First-principles data

- atomic O adsorbed on α-cristobalite SiO2(101) with 4.9 Cl per nm², coverage 0.61 per nm², reacted: OCl (with Cl from the surface, on Si): RPBE-D3//r2SCAN+rVV10 (remark: not checked against measurements; other products may be lower) reactive adsorption energy from the gas (negative if exothermic) -2.63 eV
- WCl5/Si(100) adsorption system, bare p(2×2) substrate with buckled dimers, coverage 0.85 per nm², reacted: split into WCl3 (on Si) and 2 × Cl (on Si), 2 W-Cl bonds opened: rev-vdW-DF2//r2SCAN+rVV10 (remark: the same calculation in r2SCAN+rVV10 missed its lab check; other products may be lower) reactive adsorption energy from the gas (negative if exothermic) -3.93 eV
- adsorption system of BH3 on hydroxylated TiO2(001) (anatase), 4.7 terminal OH nm^-2, coverage 0.78 per nm², reacted: split into BH (on O) and H2 (unbound), 2 B-H bonds opened and 1 H-H bond formed: HSE06-D3//r2SCAN+rVV10 (remark: not checked against measurements; electrons probably enter the slab's conduction band, so it's sensitive to the cell and method; the real surface's reconstruction is left out; counts from the monomer, though the vapour can be largely dimers; other products may be lower) reactive adsorption energy from the gas (negative if exothermic) -0.79 eV
- Si2Cl6 adsorbed on bare monoclinic HfO2(-111), coverage 0.76 per nm², reacted: split into Si2Cl4 (on Hf and O) and 2 × Cl (on Hf), 2 Si-Cl bonds opened: ωB97M-V//r2SCAN+rVV10 (remark: not checked against measurements; other products may be lower) reactive adsorption energy from the gas (negative if exothermic) -4.47 eV
- GaCl3 on clean TiN(100), coverage 0.86 per nm², reacted: split into GaCl (on Ti) and 2 × Cl (on Ti), 2 Ga-Cl bonds opened: r2SCAN+rVV10 (remark: this method missed its lab check; counts from the monomer, though the vapour can be largely dimers; other products may be lower) reactive adsorption energy from the gas (negative if exothermic) -3.41 eV
- PhSH adsorbed on bare RuO2(110), coverage 0.85 per nm², reacted: split into C6H5S (on Ru) and H (on O), 1 S-H bond opened: r2SCAN+rVV10 (remark: this method missed its lab check; the slab's magnetism is unchecked; the slab's magnetism is probably much exaggerated; other products may be lower) reactive adsorption energy from the gas (negative if exothermic) -2.96 eV
- HF/β-Ga2O3(010) adsorption system, bare surface, coverage 0.73 per nm², reacted: split into F (on Ga) and H (on O), 1 F-H bond opened: RPBE-D3//r2SCAN+rVV10 (remark: not checked against measurements; the surface is metastable, as it has a lower form) reactive adsorption energy from the gas (negative if exothermic) -2.04 eV
- ClF3/freestanding 1L-MoS2 with V_S in the top S plane at a concentration of 1 per 16 sites of that plane, coverage 0.72 per nm², reacted: split into F2Cl (unbound) and F (on Mo), 1 Cl-F bond opened: r2SCAN+rVV10 (remark: not checked against measurements; other products may be lower) reactive adsorption energy from the gas (negative if exothermic) -4.12 eV
- EtSH adsorbed on bare NiSi(010), in the setting Pnma, whose b is the shortest axis, coverage 0.89 per nm², reacted: split into C2H5S (on Si) and H (on Si), 1 S-H bond opened: rev-vdW-DF2 (remark: not checked against measurements; the thin slab distorts; the surface is metastable, as it has a lower form; other products may be lower) reactive adsorption energy from the gas (negative if exothermic) -2.15 eV
- HfCp2Cl2 adsorbed on bare β-Mo2N(001), coverage 0.69 per nm², reacted: split into HfC10H10Cl (on Mo) and Cl (on Mo), 1 Hf-Cl bond opened: rev-vdW-DF2 (remark: the same calculation in r2SCAN+rVV10 missed its lab check; the surface is metastable, as it has a lower form; other products may be lower) reactive adsorption energy from the gas (negative if exothermic) -2.47 eV
- PCl3 adsorbed on OH-terminated amorphous Al2O3 (7.2 OH nm⁻²), coverage 0.90 per nm², reacted: split into PCl2 (on O) and HCl (with H from the surface, unbound), 1 P-Cl bond opened: rev-vdW-DF2//r2SCAN+rVV10 (remark: not checked against measurements; one small patch, and a learned potential made the glass; the surface is metastable, as it has a lower form; other products may be lower) reactive adsorption energy from the gas (negative if exothermic) -1.32 eV
- RuO4/Ge(100) adsorption system, bare p(2×2) substrate with buckled dimers, coverage 0.78 per nm², reacted: its Ru on 1 Ge, 3 of its O on 1 Ge, 1 of its O on 2 Ge, inserted into a surface bond, and in the surface 2 Ge-Ge bonds opened: r2SCAN+rVV10 (remark: this method missed its lab check; other products may be lower) reactive adsorption energy from the gas (negative if exothermic) -3.58 eV
- HfCp(NMe2)3 adsorbed on β-Si3N4(0001) with 6.0 OH and 6.0 NH per nm², coverage 0.67 per nm², reacted: HfC11H24N3 (with H from the surface, on O): ωB97M-V//r2SCAN+rVV10 (remark: not checked against measurements; the surface is metastable, as it has a lower form; other products may be lower) reactive adsorption energy from the gas (negative if exothermic) -1.67 eV
- EtOH adsorbed on hydroxylated wurtzite ZnO(0001), with 5.6 bridging OH per nm², coverage 0.92 per nm², reacted: split into C2H5O (on Zn) and H (on O), 1 O-H bond opened: rev-vdW-DF2//r2SCAN+rVV10 (remark: not checked against measurements; the slab has an unscreened polarization field; other products may be lower) reactive adsorption energy from the gas (negative if exothermic) -1.25 eV
- SiHMe3 adsorbed on bare C54-TiSi2(001), coverage 0.64 per nm², reacted: split into SiC3H9 (on Si and Ti) and H (on Si and Ti), 1 Si-H bond opened: r2SCAN+rVV10 (remark: not checked against measurements; the thin slab distorts; the surface is metastable, as it has a lower form; other products may be lower) reactive adsorption energy from the gas (negative if exothermic) -0.99 eV
- B2H6 on clean monoclinic ZrO2(-111), coverage 0.75 per nm², reacted: 1 of its B on 1 O, 3 of its H on 1 Zr, 1 of its B on 1 Zr, rearranged, and in the adsorbate 1 B-H bond opened: HSE06-D3//r2SCAN+rVV10 (remark: not checked against measurements; other products may be lower) reactive adsorption energy from the gas (negative if exothermic) -1.88 eV